tetragonal TiBaO3, neutral oxygen vacancy | r²SCAN | vacancy-induced change in total magnetic moment 0.00 Bohr magnetons